We ran PBEsol on the band of the rock of GeH2 bonded to Ge (mixed with the wag of H bonded to Ge and Si; rock of GeH2 bonded to two Ge; one mode per cell) at the reacting site after the step Ge2H6(g) → Ge2H5* + H* (at the two atoms of one dimer (bare Ge and bare Ge)) on bare Si(001)-2×1 (cell covering 2.4 square nanometres) (remark: the product may have lower forms) and found that its harmonic wavenumber is 414 cm^-1.
When the recoil ejection of H from the surface of rearranged form of amorphous HfO2 with F, then modified (added HF: 0.8 per nm²) (H recoil perpendicular to and away from the surface, site 2.64 Å below the outermost atom, 1 H–O surface bond, cell area 1.19 nm², 0 K) is calculated with r²SCAN+rVV10 on r²SCAN geometries (remark: not checked against measurements; a learned potential made the glass), the ΔE for removal of neutral H to infinity (all atoms frozen) is 5.51 eV.
We ran RPBE on TaC in Fm-3m (in shear on (001) along [110], other stresses relaxed) (remark: not checked against measurements; in r2SCAN an instability sets in before the peak) and found that its shear strain (engineering) at peak stress is 25.7 %.
We ran HSE06 on Si dangling bond back-bonded to two Si and one O near the HfO2/Si(001) interface (0.4 Å into the Si from interface 1, the upper (001) face of Si against HfO2, total charge 0, reaction: Si-H + H2O → Si-OH + H2) (remark: one path at one site in one model; not checked against measurements) and found that its reverse reaction barrier is 2.06 eV.
We ran r²SCAN on Ru substituting for Al at the Σ5 (210)[001] symmetric tilt grain boundary in NiAl with the CsCl structure (substituted for Al where the boundary is most open, one solute atom per 0.73 nm² of grain boundary) (remark: not checked against measurements) and found that its bulk-to-segregation-site energy difference for the solute, substitutional in bulk NiAl as reference (negative = exothermic segregation) is -0.79 eV.
We ran HSE06 on a Ga–Sn defect pair (Ga_{Si}–Sn_{Si}) in α-quartz SiO2 (charge 0, spin 1/2, about C1 symmetry, nucleus: O with 1 Ga at 1.98 Å and 1 Sn at 2.00 Å, with the most spin) and found that its isotropic hyperfine interaction with the oxygen-17 nucleus is -42.2 MHz, its axial component of the ¹⁷O hyperfine tensor, (A∥ − A_iso)/2 is -131 MHz, its e²qQ/h for ¹⁷O is -13.5 MHz, its quadrupole asymmetry parameter is 0.60, its spin-up minus spin-down electron count in the atom's Voronoi cell is 0.903 electrons and its s-projected spin magnetization within the atom's PAW sphere is 0.012 electrons.
When a near-interfacial As DB backed by one Al and two Ga in the Al2O3/GaAs(001) heterostructure (As-terminated substrate) (1.0 Å into the GaAs from interface 2, the lower As-terminated (001) face of GaAs against Al2O3, total charge 0, reaction: As-H + H′2 → As-H′ + HH′) is calculated with r²SCAN + transition-state theory with a kT/h prefactor (remark: one path at one site in one model; not checked against measurements), the log10(k_forward [s⁻¹]), ZPE included, at 125 °C is -5.9, the log10(k_forward [s⁻¹]), ZPE included, at 400 °C is 2.0, the log10(k_reverse [s⁻¹]) at 125 °C, incl. ZPE is -8.0 and the log10(k_reverse [s⁻¹]) at 400 °C, incl. ZPE is 0.8.
When SiH3CH3* → CH3* + SiH3* on tetragonal MoSi2(112) (Si-terminated) with 8.1 Cl/nm² preadsorbed (1.24 nm² of surface per periodic cell) is calculated with harmonic transition-state theory on rev-vdW-DF2 (remark: this method missed its lab check on clean surfaces' barriers; the surface itself rearranges; the layer has a lower arrangement that the search missed; the layer rearranges into a higher form than its reference, and a lower one may exist; may include a further rebuilding of the surface), the log10(kf/s⁻¹) at 200 °C is -15.9, the log10(kf/s⁻¹) at 300 °C is -11.2 and the log10(kf/s⁻¹) at 400 °C is -7.9.
We ran PBEsol on a periodically ordered alloy containing 1 Ta_W per 16 W lattice sites in W in No. 229 (W15Ta (Pm-3m), neutral cell, [100] uniaxial tension with lateral and shear stresses relaxed) (remark: not checked against measurements; earlier instabilities weren't tested; too small to tell from the k-mesh's error) and found that its relative change in theoretical tensile strength σth vs. the pure host is 1.4 %.
When an extra F atom in amorphous Ru72B28 (in one cell, at the highest saddle of the easiest endless path, with nearby atoms Ru 2.06, Ru 2.08, Ru 2.08, Ru 2.14, Ru 2.60 Å away, without zero-point energy) is calculated with PBEsol on rescaled r²SCAN geometries (remark: not checked against measurements; a most stable site has a host atom moved to another place, and a lower one may have been missed; for H in metallic glasses such barriers are mostly above the measured ones; a learned potential made the glass), the energy barrier to diffusion E_diff is 1.69 eV.
We ran dielectric-dependent r²SCAN hybrid on r²SCAN geometries on Cr on Si's site at the threading edge (a-type) dislocation in SiC in P63mc (4H polytype, Burgers vector 1/3⟨11-20⟩, line along [0001], glide plane (1-100), lowest core structure found, one defect per 10.1 Å of line) (remark: the same calculation in r2SCAN missed its lab check in Si; may not be converged with the cell's size; a better reconstructed core would probably bind less) and found that its binding energy to the dislocation (positive = attractive) for a mid-gap Fermi level, charge state -1 at the core and 0 in the bulk is 2.55 eV.
We ran ωB97M-V/C-PCM//B3LYP-D4 on H3PO4-promoted Si–N hydrolysis of the silicon nitride model cluster Si(OH)3-NHSiF3 in water (associative attack at 1 molar etchant, with 3 more water molecules included explicitly) (remark: this method missed its lab check; the change with temperature is unreliable; ωB97M-V's Si-N barriers are far below those from measured etch rates) and found that its log₁₀(k_TST/s⁻¹) per bond (80 °C, [etchant] = 1 M) is -1.4 and its log₁₀(k_TST/s⁻¹) per bond (160 °C, [etchant] = 1 M) is -0.8.
When HF-mediated Si–N bond cleavage in the Si(NH2)3-NH2 cluster model of SiN_x in water (without additional explicit water molecules, etchant 1 mol L⁻¹, associative route) is calculated with B3LYP-D4/C-PCM (remark: this method missed its lab check; ωB97M-V's Si-N barriers are far below those from measured etch rates), the ΔG at 25 °C from the lower to the upper of the two points defining the ωB97M-V barrier is 43.5 kJ/mol.
When the O adatom on Mo(110) at an initial EtCp coverage of 2.3 nm⁻² (1.75 nm² of surface per periodic cell) is calculated with optB88-vdW//rev-vdW-DF2 (remark: the same calculation in rev-vdW-DF2 missed its lab check on clean surfaces; the clean surface's cell may differ in width), the adsorption energy difference from the bare surface (positive if weaker) is -0.01 eV.
When F absorbed interstitially just beneath the RuAl(110) surface with Al/Ru termination (weakest-bound F at 10.5 atoms/nm² (8/cell), most stable site at 2.15–4.3 Å depth, others still adsorbed) is calculated with BEEF-vdW on rescaled rev-vdW-DF2 geometries (remark: the same calculation in rev-vdW-DF2 missed its lab check on pure metals; metastable, as a structure with a displaced host atom lies over 1 eV lower; reference state: metastable, as a structure with a displaced host atom lies over 1 eV lower), the energy relative to the F adatom is 3.37 eV.
When the reaction OH* + EtSH → SEt* + H2O (surface group's replacement) on hydroxylated bixbyite In2O3(111) surface with a bridging OH density of 3.4 nm⁻² (cell cross-section 1.78 nm² parallel to the surface) is calculated with rev-vdW-DF2//r²SCAN+rVV10 (remark: not checked against measurements; a barrierless path may exist; a higher saddle may lie on the way; the saddle covers only a later part of the step; the saddle covers only part of the step), the ΔE‡_rev (adsorbed products) is 0.53 eV.
We ran TASK on r²SCAN+rVV10 geometries on hexagonal 2H-MoTe2 (P63/mmc) with Te sites 1% occupied by S (2.6×10²⁰ dopants/cm³) (bulk layered compound, periodic impurities in the neutral charge state, lattice vectors from r2SCAN+rVV10 before doping, SOC off) (remark: not checked against measurements) and found that its doped-to-undoped conduction band velocity ratio at the filling level for one electron per dopant, corrected for supercell band folding is 1.02, its unfolded conduction-band spectral weight at the Fermi level expected for one electron per dopant is 92 %, its S character of the conduction band at the Fermi level corresponding to one electron per dopant is 0.1 % and its replaced-atom character of the undoped conduction band at the energy corresponding to a filling of one electron per dopant is 0.2 %.
We ran harmonic transition-state theory on RPBE//rev-vdW-DF2 on the reaction AlH3(N(CH3)3)* → AlH2(N(CH3)3)* + H* on Al-terminated Al3Ti(110) precovered with 3.6 CH3CH(CH3)O per nm² (1.4 nm² of surface per periodic cell) (remark: the layer rearranges into a higher form than its reference, and a lower one may exist; may be too fast, as any rise to the separated fragments isn't counted; the reactant is unbound in this method, so this means little) and found that its log10(kf/s⁻¹) at 200 °C is 13.0, its log10(kf/s⁻¹) at 300 °C is 13.1 and its log10(kf/s⁻¹) at 400 °C is 13.1.
We ran r²SCAN on r²SCAN+rVV10 geometries on the reaction P=O + HCl → P(Cl)-OH of one molecule with one P=O bond in phosphorus-doped oxide (PSG) with 1 P per 8 Si (Si32P4O74 cell) (reacting P=O bond 1.45 Å, picked for a low TS and a low product, attacked P CN(O) = 4, double-bond O CN(P) = 1) (remark: the same calculation in r2SCAN+rVV10 missed its lab check on reaction energies; the glass is a bond-switching model) and found that its net reaction energy E_rxn (reference: molecule in vacuum and empty glass matrix, negative values favorable) is 0.95 eV.
We ran ωB97M-V/SMD//B3LYP-D4 on the aqueous cleavage of the Si-O bond of Si(OH)F2-OH by water (helped by H3PO4) (3 further explicit waters, etchant at 1 mol/L, associative path) (remark: this method missed its lab check; a structure keeps a stray imaginary mode) and found that its electronic energy of the reactant complex relative to the isolated reactants is -52.5 kJ/mol and its electronic energy ΔE of intermediate 2 (adduct) referenced to the free reactants is -34.6 kJ/mol.
When a Sb–vacancy defect pair (Sb_{Ge}–Vac_{Ge}) in diamond-cubic Ge (at the measured lattice, charge -2, spin 1/2, about Cs symmetry, nucleus: Ge with 4 Ge at 2.45 to 2.49 Å, 4.3 Å from the atom with the most spin, mean of 2 alike) is calculated with HSE06 (remark: probably depends on the cell's size), the spin-up minus spin-down electron count in the atom's Voronoi cell is 0.035 electrons, the s-projected spin magnetization within the atom's PAW sphere is 0.003 electrons, the integrated p spin density inside the atomic PAW sphere is 0.019 electrons and the d-projected spin magnetization within the atom's PAW sphere is 0.001 electrons.
When a Zn atom (bonded to 5 O; 2.36 Å from the defect) at an O vacancy holding two H (charge +2; as one H on metal and a hydroxyl; the missing O was bonded to 4 Zn; nearest metals Zn at 1.9 Å, Zn at 1.9 Å, Zn at 2.3 Å, Zn at 2.9 Å and Zn at 3.1 Å) in amorphous Ga-Zn mixed oxide with a molar Ga-to-Zn ratio of 1:5 is calculated with r²SCAN (remark: not checked against measurements; a learned potential made the glass; without the cell's charged background, about 0.2 eV higher per unit of positive charge; with the core hole its sign may differ), the Zn 1s BE shift (initial state only) vs. mean Zn BE of the defect-free film is 0.17 eV and the ΔEB(Zn 1s, initial state) with respect to the same site in the defect-free cell is 0.56 eV.
When a P–vacancy defect pair (P_{Ge}–Vac_{Si}) in zincblende SiGe (an ordered alloy, charge -1, C3v symmetry, local vibrational mode: the only one, 2-fold degenerate) is calculated with r²SCAN (remark: the ground state's spin is unsure; another spin is lower in r2SCAN), the mode kinetic energy fraction on the defect P is 0.38, the kinetic energy fraction of the mode localized on a Si neighbor at 2.30 Å from the defect P is 0.18, the mode KE fraction on one Si at 2.31 Å from defect P (higher of 2 values) is 0.18 and the lower of the kinetic energy distribution (KED) fractions for the 2 silicon atoms 2.31 Å from the defect's phosphorus is 0.18.
When the recoil ejection of AsH from the surface of GaAs(110), with one OH on each top Ga and one H on each top As (kick along the outward normal to the group AsH as a whole, which has 3 As-Ga bonds to the surface and whose As lies 2.08 Å below the highest atom, 1.35 nm² cell at 0 K) is calculated with r²SCAN molecular dynamics (remark: not checked against measurements), the estimated residual outward kinetic energy of AsH after escape, for a recoil energy of 8.669 eV is 0.84 eV and the estimated residual outward kinetic energy of AsH after escape, for a recoil energy of 9.712 eV is 1.93 eV.
We ran optB88-vdW on rev-vdW-DF2 geometries on an ordered monolayer of the sulfonic acid C6H6O3S (R-SO3H → RSO3* + H*, R = phenyl, H* on a surface anion) on bare tetragonal SrTiO3(001), SrO-ended (grafting density 2.2 molecules/nm², 2 per simulation cell) (remark: this kind of calculation missed its lab check; such changes were mostly too negative) and found that its coating-induced vacuum level shift without band bending is 1.52 eV.
We ran ωB97M-V/SMD//B3LYP-D4 on the aqueous cleavage of the Si-N bond of Si(OH)3-NHSiH3 (a cluster model of silicon nitride) by OH⁻ (6 further explicit waters, etchant at 1 mol/L, associative path) (remark: this method missed its lab check) and found that its ΔE_elec of the product complex vs. separated reactants is -109.8 kJ/mol.
When the reaction Co(tmeda)Cl2* → CoCl2* + tmeda* on Si-terminated CoSi2(111) precovered with 6.1 I per nm² (1.49 nm² cell, tmeda: tetramethylethylenediamine) is calculated with RPBE//rev-vdW-DF2 (remark: the layer rearranges into a higher form than its reference, and a lower one may exist; the search may have missed a lower arrangement of the layer; getting through the layer probably has a higher barrier; it binds differently on the clean surface), the change in transition-state energy from the clean surface, with both energies relative to the gas is 2.40 eV.
We ran r²SCAN ΔSCF on r²SCAN+rVV10 geometries on a C atom (in C6H14O3V; bonded to H, O and 2 C; one of 2 alike) of the adsorbed product of the step O-H* + VO(OiPr)3 → O-VO(OiPr)2* + iPrOH on hydroxylated α-Al2O3(0001) surface with 15.3 bridging OH groups per nm² (at a coverage of 0.73/nm²) (remark: its lab check passed, but had no case like this; the product may have lower forms) and found that its EB(C 1s) (adsorbate-free surface E_vac = 0, calibrated to one experimental line) is 291.21 eV.
We ran r²SCAN on an O atom (bonded to 2 In and 2 Zn; 2.84 Å from the defect) at interstitial H (charge +1; as a hydroxyl; nearest metals In at 2.5 Å, Zn at 2.6 Å, In at 2.6 Å, Zn at 2.7 Å and Zn at 2.8 Å) in amorphous In-Ga-Zn oxide (In:Ga:Zn = 2:1:3) (remark: not checked against measurements; a learned potential made the glass; without the cell's charged background, about 0.2 eV higher per unit of positive charge; with the core hole its sign may differ) and found that its O 1s BE shift (initial state only) vs. mean O BE of the defect-free film is 0.49 eV and its ΔEB(O 1s, initial state) with respect to the same site in the defect-free cell is 0.33 eV.
When an O atom (bonded to 2 Si at 1.70 to 1.73 Å and 1 Zr at 2.31 Å; 3.8 Å from the defect's centre; 0.2 Å into the amorphous ZrO2 from the interface) at an O vacancy (charge +2; 3.1 Å into the amorphous SiO2 from the interface) in a stack of amorphous ZrO2 on an amorphous SiO2 substrate is calculated with PBEsol ΔSCF on HSE06 geometries (remark: atoms' shifts narrowly missed their lab check; one small model of the interface), the O 1s core-level shift relative to the same atom in the defect-free structure is 1.66 eV, the initial-state contribution to the O 1s core-level shift relative to the same atom without the defect is 1.25 eV and the O 1s chemical shift due to final-state effects, relative to the same atom in the defect-free system is 0.41 eV.
We ran binary-encounter-Bethe (BEB) theory on G0W0 levels//ωB97X-D3(BJ) on gaseous ScCl2(NMe2) (name: dichloro(dimethylamido)scandium) (remark: not checked against measurements) and found that its maximum total electron ionization cross section σ_max is 19.0 Å² and its electron energy at which the ionization cross section peaks is 72 eV.
We ran r²SCAN on an O atom (bonded to 3 In and 1 Zn; 3.51 Å from the defect) at interstitial H (charge -1; as a hydroxyl; nearest metals Ga at 2.7 Å, Zn at 2.7 Å, In at 2.8 Å, In at 3.0 Å and In at 3.2 Å) in amorphous In-Ga-Zn-O (In:Ga:Zn = 10:1:1) (remark: such values missed their lab check; a learned potential made the glass; it may ionize in a larger cell; metals trap two of the electrons, and in HSE06 such forms are almost never as stable as charge +1; includes a lasting rearrangement of the glass) and found that its ¹⁷O C_Q is -1.51 MHz and its η (EFG) is 0.81.